* TaNbN2 in Fdd2: PBE (remark: doubtful: it includes the strain energy of another functional's geometry) energy relative to the Pmma order -1.407 meV/atom